AsTe2 (space group P-3m1), (10-10) surface, 14.3 Å film
functional: DFT-HSE06
remark: doubtful: it includes the strain energy of another functional's geometry
surface formation energy: 0.08 J/m^2

Zr2ZnN (space group R-3m), (11-20) surface, 6.5 Å film
functional: PET-OMat-S (machine-learned potential)
surface formation energy: 1.73 J/m^2

YNiP2 (space group I-4m2), (100) surface, 9.4 Å film
functional: MACE-MPA-0 (machine-learned potential)
surface formation energy: 1.55 J/m^2

Sc3CoIn3Ge2 (space group P-62m), (10-10) surface, 12.1 Å film
functional: DFT-HSE06
remark: doubtful: it includes the strain energy of another functional's geometry
surface formation energy: 1.02 J/m^2

Hf4AlP (space group P4/mcc), (101) surface, 4.1 Å film
functional: DFT-r2SCAN
surface formation energy: 1.96 J/m^2

TaIr (space group Pmma), (100) surface, 13.7 Å film
functional: DFT-HSE06
remark: doubtful: it includes the strain energy of another functional's geometry
surface formation energy: 2.37 J/m^2

CaLa3Pt2 (space group Pmc21), (110) surface, 4.3 Å film
functional: SG4
remark: doubtful: it includes the strain energy of another functional's geometry
surface formation energy: 0.80 J/m^2

Sc5Sb4S (space group I4/mmm), (100) surface, 6.0 Å film
functional: DFT-r2SCAN
surface formation energy: 1.12 J/m^2

Ba3Mg4La (space group P4/mmm), (110) surface, 8.8 Å film
functional: DFT-r2SCAN
surface formation energy: 0.53 J/m^2

Pb6S5Te (space group P2/m), (110) surface, 11.0 Å film
functional: MACE-MPA-0 (machine-learned potential)
surface formation energy: 0.25 J/m^2

Fe2Co2Ge (space group R-3m), (0001) surface, 12.4 Å film
functional: DFT (LDA)
remark: doubtful: it includes the strain energy of another functional's geometry
surface formation energy: 2.64 J/m^2

Mn3Ga2Al2 (space group C2/m), (100) surface, 4.0 Å film
functional: N12
remark: doubtful: it includes the strain energy of another functional's geometry
surface formation energy: 1.94 J/m^2